Computed values

## α-cristobalite SiO2(101) with 4.9 single silanols per nm², reaction O-Mg(C5H5)* + H2 → O-MgH* + CpH (co-reactant's ligand exchange; following O-H* + MgCp2 → O-Mg(C5H5)* + CpH; the grafted Mg is bonded to one O and one OH of the surface), 1.63 nm² cell
r2SCAN+rVV10 results
remark: not checked against measurements
adsorption energy prior to reaction (negative values indicate binding): -0.08 eV
energy of reaction ΔE$_r$ (reactants and products both separated): 1.36 eV
energy of the adsorbed products relative to the separated reactants, prior to desorption: 0.68 eV
energy of desorption of the volatile reaction product: 0.69 eV

## adatom-reconstructed clean Si(111)-2×2, reaction Ga(C2H5)3(g) → Ga(C2H5)2* + C2H5* (dissociative adsorption; Ga(C2H5)2 goes to the Si rest atom and C2H5 to the Si adatom) at an adatom and the nearest rest atom (bare Si and bare Si), slab model with a 1.54 nm² lateral cell
HSE06-D3(BJ)//r2SCAN+rVV10 results
remark: not checked against measurements
adsorption energy prior to reaction, negative for binding: -1.50 eV
reaction energy relative to the separated reactants: -3.09 eV

## clean Ge(001) 2×1, reaction Si2H6(g) → Si2H5* + H* (dissociative adsorption) at neighbouring atoms of two dimers in one row (bare Ge and bare Ge), slab model with a 2.56 nm² lateral cell
RPBE//r2SCAN+rVV10 results
remark: not checked against measurements
adsorption energy prior to reaction, negative for binding: 0.24 eV
reaction energy relative to the separated reactants: -0.52 eV